| Compound | Space group | Functional | Result |
|---|---|---|---|
| RbTa(BO3)2 | R-3 | r2SCAN | ΔE_f -2.77 eV per atom |
| monoclinic RbTlTe | P2₁/m, #11 | HSE06 | theoretical band gap 1.61 eV |
| monoclinic YbCO | C2/m, #12 | r²SCAN+rVV10 | V/N 13.3 Å³/atom |
| hexagonal SiP₂O₇ | P6₃/m, #176 | r2SCAN | theoretical band gap 6.99 eV |